Computed values

Sc4Ru3Si (P4/mmm), (110) surface, 9.1 Å film
functional: PBEsol
electron work function: 4.16 eV

YGa3 (Pm-3m), (111) surface, 14.6 Å film
functional: PBEsol
electron work function: 4.07 eV